formula & symmetry & functional & Voigt–Reuss–Hill shear modulus [GPa] & Hill Young's modulus E$_{H}$ [GPa] & Voigt-Reuss-Hill Poisson ratio ν$_{VRH}$ & isotropic aggregate V$_{P}$ [km/s] & isotropic aggregate V$_{S}$ [km/s] & Debye temperature from elastic wave velocities [K] \\
\hline
O5 Sb1 Ta1 & No. 6 & PET-OMat-S (machine-learned potential) & 65.05 & 173.9 & 0.337 & 6.412 & 3.182 & 439.8 \\